| crystal | symmetry | case | method | result | experiment |
|---|---|---|---|---|---|
| Mo9PtTiCu | P4mm | - | MACE-MPA-0 (machine-learned potential) | lowest Γ-point phonon frequency excluding acoustic modes (imaginary reported as negative) 37.33 cm⁻¹ | - |
| Sr2NbSnO6 | I4/m | - | SevenNet-0 (machine-learned potential) | lowest Γ-point phonon frequency excluding acoustic modes (imaginary reported as negative) -73.55 cm⁻¹ | - |
| Ca2TiSnO6 | Pmm2 | - | DFT (r2SCAN) | lowest Γ-point phonon frequency excluding acoustic modes (imaginary reported as negative) 67.83 cm⁻¹ | - |
| CdHgSSe | R3m | -1% uniaxial strain parallel to [0001] | MACE-MPA-0 (machine-learned potential) | lowest Γ-point phonon frequency excluding acoustic modes (imaginary reported as negative) 25.59 cm⁻¹ | - |
| Ga2Al3As5 | R3m | - | PET-OMAD-S (machine-learned potential) | lowest Γ-point phonon frequency excluding acoustic modes (imaginary reported as negative) 44.88 cm⁻¹ | - |
| ε-FeSi | - | +2% (111) biaxial strain, out-of-plane dimension fixed | DFT-PBEsol | lowest Γ-point phonon frequency excluding acoustic modes (imaginary reported as negative) 200.5 cm⁻¹ | - |
| NbBGe2 | R3m | - | PET-OMat-S (machine-learned potential) | lowest Γ-point phonon frequency excluding acoustic modes (imaginary reported as negative) 61.73 cm⁻¹ | - |
| HfO2 | P42/mnm | on the lattice of TiO2 | PET-MAD-S 1.6 (machine-learned potential) | lowest Γ-point phonon frequency excluding acoustic modes (imaginary reported as negative) -221.7 cm⁻¹ | - |
| CdI2-type HfS2 | - | - | r2SCAN+D3(BJ)-ATM | lowest Γ-point phonon frequency excluding acoustic modes (imaginary reported as negative) 156.9 cm⁻¹; mean high-frequency relative permittivity 7.390; directionally averaged long-wavelength refractive index 2.719 | electronic permittivity = 6.2 (in the basal plane, infrared reflectivity), refractive index = 2.49 |
| RuCoNi3Al5 | Amm2 | - | PET-OMat-S (machine-learned potential) | lowest Γ-point phonon frequency excluding acoustic modes (imaginary reported as negative) 82.55 cm⁻¹ | - |
| ZrGeO4 | I-4m2 | - | DFT (r2SCAN) | lowest Γ-point phonon frequency excluding acoustic modes (imaginary reported as negative) 163.5 cm⁻¹ | - |
| InGaS2 | P63mc | - | PET-OMAD-S+D3(BJ) (machine-learned potential) | lowest Γ-point phonon frequency excluding acoustic modes (imaginary reported as negative) 25.29 cm⁻¹ | - |
| SnSi3 | P-3m1 | -1.5% biaxial strain in the (10-10) plane, other dimensions held | PET-OMat-S (machine-learned potential) | lowest Γ-point phonon frequency excluding acoustic modes (imaginary reported as negative) 45.47 cm⁻¹ | - |
| B2 TiRu | Pm-3m | +3% uniaxial strain along [001], other dimensions held | DFT (LDA) | lowest Γ-point phonon frequency excluding acoustic modes (imaginary reported as negative) 211.6 cm⁻¹ | - |
| PbAs2S2Te2 | R-3m | - | rVV10 | lowest Γ-point phonon frequency excluding acoustic modes (imaginary reported as negative) 30.55 cm⁻¹ | - |
| MgTiO3 | C2/m | - | DFT-PBEsol | lowest Γ-point phonon frequency excluding acoustic modes (imaginary reported as negative) 129.0 cm⁻¹ | - |